Computed values

formula & space group & theory & remark & formation enthalpy [eV per atom] \\
\hline
monoclinic ordered CdS$_{0.2}$Se$_{0.2}$Te$_{0.6}$ & Cm, monoclinic & r²SCAN+SOC & doubtful: it includes the strain energy of another functional's geometry & -0.63 \\
monoclinic Sc$_4$CrCuC$_4$ & Cm, monoclinic & r2SCAN & - & -0.44 \\
trigonal Pb$_7$GaSn & P312, trigonal & r2SCAN & - & 0.05 \\
tetragonal LaRhAgGa$_2$ & P4/nmm, tetragonal & PET-OMAD-S (machine-learned potential) & - & -0.60 \\